With r2SCAN molecular dynamics, we obtain for the recoil ejection of SiF from the surface of (101)-oriented α-cristobalite SiO2 with surface fluorine at an areal density of 4.9 × 10¹⁴ cm⁻² (kick 25° from the outward normal at a random open azimuth to the group SiF as a whole, which has 3 Si-O bonds to the surface and whose Si lies 1.45 Å below the highest atom, 1.63 nm² cell at 0 K) (remark: not checked against measurements) an outward kinetic energy left to the SiF once it has escaped (estimated after a recoil of 23.11 eV) of 0.68 eV and an outward kinetic energy left to the SiF once it has escaped (estimated after a recoil of 25.29 eV) of 3.21 eV.